Calculated properties

epsilon-Fe5Al8, Sn_Fe defect (12-fold site), substituted fraction x = 1/10 by r²SCAN => substitution energy 2.57 eV
HfIrCu4 in No. 216, Nb_Hf defect, substituted fraction x = 1/4 by r²SCAN+SOC => density of states within about 0.4 eV of the Fermi level 0.537 states/eV per atom
Hf4Ni4Bi3Sb in No. 42 by N12 (remark: doubtful: the average over energy may be far from the value at the Fermi level itself, and can even change the other way) => density of states within about 0.4 eV of the Fermi level 0.609 states/eV per atom
Ba2CuGeSi2 in No. 69, V_Ba^{×} defect (next to 2 Cu, 2 Ge and 8 Si), 24-atom supercell, referenced to the pure elements by HSE (remark: doubtful: it includes the strain energy of another functional's geometry) => formation energy 3.50 eV
Ca3Mg4Ge4 in No. 12, V_Mg^{×} defect, 33-site supercell by GGA-PBEsol => density of states within about 0.4 eV of the Fermi level 0.239 states/eV per atom
SrMg5Se2S4 in No. 5 by LDA (remark: doubtful) => electron effective mass 0.41 m_e
TiTaB3 in No. 63, Ta_Ti^{×} defect, 50-site supercell by r²SCAN => density of states within about 0.4 eV of the Fermi level 0.189 states/eV per atom
MgCuSi in P31m, neutral Mg-on-Si antisite (next to 3 Cu and 6 Mg), 27-atom cell by r²SCAN => density of states within about 0.4 eV of the Fermi level 0.336 states/eV per atom
Sc4PdNi3 in No. 166, (10-10) facet, thickness t = 3.9 Å by HSEsol => work function 2.87 eV
ScNi4Zn in F-43m by LDA => density of states within about 0.4 eV of the Fermi level 0.778 states/eV per atom
stannite Cu2ZnSiTe4, vanadium incorporated on the zinc sublattice, substituted fraction x = 1/5 by r²SCAN+D3(BJ)-ATM => substitution energy 0.96 eV
Zr2Co2Sn in P4/mbm by HSE (remark: doubtful: it includes the strain energy of another functional's geometry) => formation energy -0.24 eV/atom
Ba2SrS3 in No. 164 by HSE => volume 31.0 Å³/atom
delafossite copper indium oxide, Bi_Cu defect, substituted fraction x = 1/7 by r²SCAN => calculated widest gap near the Fermi level 0.442 eV, calculated gap between filled and empty levels 0.000 eV
Mo12PtSi3 in No. 47, V_Mo^{×} defect (site 4 of 5), 32-site supercell by r²SCAN => mean outward shift of the defect site's first shell of neighbours -0.030 Å, largest shift of a host atom 0.191 Å
Zr3N2 in R3m, (11-20) surface, 8.0 Å film by LDA => density of states within about 0.2 eV of the Fermi level 0.806 states/eV per atom